Calculated properties

With LDA, we obtain for the (100) surface of Tl2HSBr (P21/m) (12.0 Å film) an electron affinity of 3.26 eV.

With HSE06, we obtain for Cl substituting for O (2-fold site) in NaBiHf2O6 (C2/m) (1 in 18) a calculated largest spacing between adjacent energy levels near the Fermi level of 2.024 eV, a calculated highest occupied to lowest unoccupied eigenvalue gap of 1.694 eV, a net μ_spin per cell of 1 μ_B and a maximum atom-resolved spin moment of 0.182 μ_B.

With PBEsol, we obtain for the (100) surface of Fr4RbBr5 (Immm) (5.1 Å film) a calculated smallest valence-to-conduction band gap at the same k-point of 3.877 eV.

With r2SCAN, we obtain for a neutral Au-on-Bi antisite in YAuBi2 (P4/mmm) (32-atom cell) an average outward displacement of the defect's nearest neighbors of -0.125 Å and a largest atomic shift in the host crystal of 0.318 Å.

With PBEsol, we obtain for zirconium incorporated on the hafnium sublattice (ZrHf) in Hf2Mo3Si (P6_3/mmc) (dopant: Zr, 25%) a density of states N(E) averaged over approximately EF ± 0.4 eV of 0.698 states/eV per atom.

With r2SCAN, we obtain for a neutral Mg vacancy in KMgBi (P4/nmm) (24-atom cell) an average outward displacement of the defect's nearest neighbors of -0.011 Å and a largest atomic shift in the host crystal of 0.118 Å.

Calculations on a neutral missing iodine atom (Va_I) in ZrVI6 (P-31m) (24-atom supercell) with r2SCAN+D3(BJ) (remark: not the ground state) yield an average outward displacement of the defect's nearest neighbors of 0.367 Å and a largest atomic shift in the host crystal of 0.509 Å.

Calculations on ordered LaSe0.5S1.5 (Imm2) with PBEsol yield an enthalpy of formation of -1.84 eV atom⁻¹.